DFT results

When La2AlInO6 (R-3) (in the unit cell of La2ScAlO6) is calculated with QSGW, the calculated band gap is 7.42 eV.